Relaxed structures from a DFT study of cleavage through a sheet of S on Mo sites in the (100) plane of Mo (Im-3m); 2.52 S per nm² or 1 per 4 primitive cells of the plane, neutral cell, cut between atomic planes 1.58 Å apart

They can include metastable forms, forms that only their symmetry keeps from distorting, and reference structures, such as a clean host or a free molecule. Many lattices were held, and may come from another functional. Learned potentials proposed many of the starting structures, and made any amorphous part.

A slab (39 Mo and 1 S atoms), relaxed in r2SCAN with the first 8 atoms held:
40
Lattice="6.3028 0 0 0 6.3028 0 0 0 26.7" pbc="T T F"
Mo 1.576 1.576 12.553
Mo 4.727 1.576 12.553
Mo 1.576 4.727 12.553
Mo 4.727 4.727 12.553
Mo 0 0 14.128
Mo 3.151 0 14.128
Mo 0 3.151 14.128
Mo 3.151 3.151 14.128
Mo 1.403 1.403 6.359
Mo 4.904 1.747 6.36
Mo 4.555 4.555 6.362
Mo 1.747 4.904 6.36
Mo 3.16 0.009 7.792
Mo 3.143 3.143 7.793
Mo 0.009 3.16 7.792
Mo 6.295 6.295 7.791
Mo 1.574 1.574 9.408
Mo 4.73 1.579 9.409
Mo 1.579 4.73 9.409
Mo 4.725 4.725 9.41
Mo 3.15 3.15 10.955
Mo 6.302 3.152 10.956
Mo 3.151 6.302 10.956
Mo 6.301 6.302 10.954
Mo 1.579 1.579 15.724
Mo 4.725 1.577 15.724
Mo 1.577 4.725 15.724
Mo 4.727 4.727 15.725
Mo 0 0 17.222
Mo 3.153 0.002 17.238
Mo 0.002 3.154 17.238
Mo 3.151 3.151 17.307
Mo 1.554 1.554 18.912
Mo 4.751 1.555 18.913
Mo 1.555 4.751 18.913
Mo 4.751 4.751 18.916
S 3.154 3.154 20.104
Mo 3.146 0.005 20.233
Mo 0.005 3.146 20.233
Mo 6.297 6.298 20.245

A periodic cell of the crystal with a sheet of the guest (Mo39S), relaxed in r2SCAN with its height free:
{"group": "P4/mmm", "cell": {"a": 6.303, "c": 15.724}, "sites": [["Mo", "1b", 0, 0, 0.5], ["Mo", "2e", 0, 0.5, 0.5], ["Mo", "2g", 0, 0, 0.1017], ["Mo", "2g", 0, 0, 0.302], ["Mo", "2h", 0.5, 0.5, 0.101], ["Mo", "2h", 0.5, 0.5, 0.2989], ["Mo", "4i", 0, 0.5, 0.1001], ["Mo", "4i", 0, 0.5, 0.301], ["Mo", "4j", 0.25, 0.25, 0], ["Mo", "8r", 0.2498, 0.2498, 0.2005], ["Mo", "8r", 0.2511, 0.2511, 0.4009], ["S", "1d", 0.5, 0.5, 0.5]]}

A periodic cell of the crystal with a sheet of the guest (Mo39S), relaxed in r2SCAN with its height free:
{"group": "Pmm2", "cell": {"a": 6.303, "b": 15.753, "c": 6.303}, "sites": [["Mo", "1b", 0, 0.5, 0.9871], ["Mo", "1d", 0.5, 0.5, 0.0024], ["Mo", "1d", 0.5, 0.5, 0.5136], ["Mo", "2e", 0.2498, 0, 0.7509], ["Mo", "2e", 0.25, 0, 0.2507], ["Mo", "2g", 0, 0.0999, 0], ["Mo", "2g", 0, 0.1005, 0.4997], ["Mo", "2g", 0, 0.298, 0.5061], ["Mo", "2g", 0, 0.3005, 0.0015], ["Mo", "2h", 0.5, 0.0999, 0.5002], ["Mo", "2h", 0.5, 0.1013, 0.0005], ["Mo", "2h", 0.5, 0.3005, 0.4981], ["Mo", "2h", 0.5, 0.3015, 0.9966], ["Mo", "4i", 0.2499, 0.2005, 0.2507], ["Mo", "4i", 0.2503, 0.4004, 0.2526], ["Mo", "4i", 0.2504, 0.3996, 0.7496], ["Mo", "4i", 0.2506, 0.1996, 0.7511], ["S", "1b", 0, 0.5, 0.4194]]}
